DFT-PBEsol gives orthorhombic LiH3Si2O6 (Fdd2, orthorhombic) a formation energy from the elements of -2.12 eV atom⁻¹.
TM predicts that ZrTi2Pt3Si3 (P3m1) (remark: doubtful: it includes the strain energy of another functional's geometry) has a formation energy from the elements of -0.91 eV atom⁻¹.
PET-MAD-S 1.6 (machine-learned potential) gives monoclinic Ca2Au2Mg3ZnGa2 (C2, monoclinic) a formation energy from the elements of -0.51 eV atom⁻¹.
PET-OMat-S (machine-learned potential) gives orthorhombic Zr2TiNi4Si4 (zirconium titanium nickel silicide) (Imm2, orthorhombic) a formation energy from the elements of -0.85 eV atom⁻¹.
DFT-r2SCAN gives hexagonal HfZrN2 (hafnium zirconium nitride) (P63/mmc, hexagonal) a formation energy from the elements of -1.97 eV atom⁻¹.
DFT-r2SCAN gives Pt2InGa3 (Pn-3m) a formation energy from the elements of -0.58 eV atom⁻¹.
DFT-r2SCAN gives tetragonal intermetallic Mg5NiZn4 (P4/mmm, tetragonal) a formation energy from the elements of -0.09 eV atom⁻¹.
DFT-r2SCAN predicts that monoclinic V2Sn2SSe7 (Cm, monoclinic) (remark: doubtful: it includes the strain energy of another functional's geometry) has a formation energy from the elements of -0.57 eV atom⁻¹.
DFT-HSE06 predicts that tetragonal Rb2SiH5F (I4mm, tetragonal) has a formation energy from the elements of -0.73 eV atom⁻¹.
r2SCAN+D3(BJ) gives a 2D slab of monoclinic Mo3S5Te (Cm, monoclinic) (1-layer) a formation energy from the elements of -0.84 eV atom⁻¹.
r2SCAN-L predicts that tetragonal Zr4NS (I41md, tetragonal) (remark: doubtful: it includes the strain energy of another functional's geometry) has a formation energy from the elements of -1.16 eV atom⁻¹.
revTPSS gives rhombohedral KRhSe2 (potassium rhodium selenide) (R3m, rhombohedral) (remark: doubtful: it includes the strain energy of another functional's geometry) a formation energy from the elements of -0.71 eV atom⁻¹.
DFT-HSE06 predicts that tetragonal Li3Hg2In3S8 (lithium mercury indium sulfide) (P-4, tetragonal) has a formation energy from the elements of -0.87 eV atom⁻¹.
SevenNet-0+D3(BJ) (machine-learned potential) gives trigonal ZrHf2S6 (zirconium hafnium sulfide) (P-31m, trigonal) a formation energy from the elements of -1.66 eV atom⁻¹.
r2SCAN+rVV10 predicts that monoclinic OsRuP4 (osmium ruthenium phosphide) (P2/m, monoclinic) (remark: doubtful: it includes the strain energy of another functional's geometry) has a formation energy from the elements of -0.66 eV atom⁻¹.
DFT-r2SCAN gives orthorhombic intermetallic Ba3Ag5 (Cmcm, orthorhombic) (remark: doubtful: it includes the strain energy of another functional's geometry) a formation energy from the elements of -0.27 eV atom⁻¹.
MACE-MPA-0 (machine-learned potential) gives Co3Ni3Cu (P63/m) a formation energy from the elements of 0.05 eV atom⁻¹.
DFT-r2SCAN gives InGa4P2Sb3 (R3m) a formation energy from the elements of -0.27 eV atom⁻¹.
DFT (LDA) gives monoclinic intermetallic Ni5Cu6 (C2/m, monoclinic) (remark: doubtful: it includes the strain energy of another functional's geometry) a formation energy from the elements of 0.03 eV atom⁻¹.
DFT (LDA) predicts that monoclinic Li3Al2GaO6 (lithium aluminum gallium oxide) (C2/m, monoclinic) (remark: doubtful: it includes the strain energy of another functional's geometry) has a formation energy from the elements of -2.83 eV atom⁻¹.
PBEsol+D3(BJ) gives monoclinic CaBiTeSeBr (C2/m, monoclinic) (remark: doubtful: it includes the strain energy of another functional's geometry) a formation energy from the elements of -1.10 eV atom⁻¹.
BEEF-vdW predicts that V3Rh5 (Amm2) (remark: doubtful: it includes the strain energy of another functional's geometry) has a formation energy from the elements of -0.34 eV atom⁻¹.
SevenNet-l3i5 (machine-learned potential) gives CoNiCu2 (P3m1) a formation energy from the elements of 0.01 eV atom⁻¹.
OFR2 predicts that monoclinic Sr2Ba3CdPb2Te8 (C2/m, monoclinic) (remark: doubtful: it includes the strain energy of another functional's geometry) has a formation energy from the elements of -1.30 eV atom⁻¹.